With r²SCAN, we obtain for the Mg-Hf pair (Mg_Zr–Hf_Zr) in m-zirconium dioxide (charge 0, atom: O with 1 O at 1.49 Å, 1 Mg at 2.06 Å and 1 Zr at 2.22 Å, 2.1 Å from the defect) an O Bader charge q (ground state) of -0.75 e and a change in O Bader charge relative to the perfect crystal of 0.55 e.
Calculations on a surface O atom (bonded to H and 2 Hf, and to Hf of the adsorbate; 0.2 Å above the adsorbate-free surface's top heavy atom) beside the adsorbed product of the step O-HfCl3* + H2O → O-HfCl2(OH)* + HCl (earlier: HfCl4 binds at O-H and loses Cl as HCl) on monoclinic HfO2(001) hydroxylated to 7.6 bridged OH groups/nm² (0.95 nm⁻² coverage) with r²SCAN on r²SCAN+rVV10 geometries (remark: the product may have lower forms) yield a ground-state QTAIM charge of O of -1.36 e and a q_Bader(O) with the core hole (hole charge included) of -0.87 e.